[r2SCAN on r2SCAN+rVV10 geometries] densified amorphous SiO2, one He atom (remark: not checked against measurements; the glass is a bond-switching model): barrier to permeation (highest point of the easiest path through the glass, relative to the free gas, median over 5 cells) = 0.54 eV, barrier to diffusion (highest point of the easiest path through the glass, relative to the lowest site, median over 5 cells) = 0.52 eV
[r2SCAN-D4//ωB97X-D3(BJ)] gaseous CoH(chd), name: (1,3-cyclohexadiene)hydridocobalt (remark: not checked against measurements): vertical ionization energy = 7.60 eV, adiabatic ionization energy (the cation is rearranged) = 6.88 eV, vertical electron affinity = 0.41 eV